Within PBEsol ΔSCF on HSE06 geometries, a Hf atom (bonded to 6 O at 1.92 to 2.58 Å; 2.2 Å from the defect's centre; 4.7 Å into the amorphous HfO2 from the interface) at an O vacancy (charge +2; 5.5 Å into the amorphous HfO2 from the interface) in a stack of amorphous HfO2 on amorphous SiO2 (remark: atoms' shifts narrowly missed their lab check; one small model of the interface; the frozen core made Hf's shifts 21% too large in test molecules) is found to have a ΔBE(Hf 4f) vs. the interior mean of defect-free amorphous HfO2 of 0.21 eV, a hafnium 4f chemical shift excluding final-state screening, referred to the average photoemission line inside the amorphous HfO2 film without the defect of 0.21 eV and a Hf 4f binding energy shift arising from final-state effects, relative to the average line inside the amorphous HfO2 in the absence of the defect of 0.00 eV.
Within r2SCAN ΔSCF, the C-N pair (C_O–N_O) in HfZrO4 (space group Pc, monoclinic) (polar orthorhombic phase, Hf and Zr in alternate (001) planes, charge -1, on the O site with 2 Hf at 2.12 to 2.24 Å and 2 Zr at 2.15 to 2.26 Å and the O site with 2 Zr at 2.04 to 2.16 Å and 1 Hf at 2.13 Å, atom: Hf with 5 O at 2.03 to 2.36 Å, 1 N at 2.07 Å and 1 C at 2.31 Å, 2.1 Å from the defect) (remark: such values missed their lab check, which had only other elements; the frozen core may make Hf's shifts 10 to 20% too large) is found to have a ΔBE(Hf 4f) vs. defect-free bulk of -1.20 eV, an initial-state contribution to the Hf 4f core-level shift relative to the perfect crystal of -0.84 eV and a final-state relaxation contribution to the Hf 4f BE shift from the perfect-lattice value of -0.36 eV.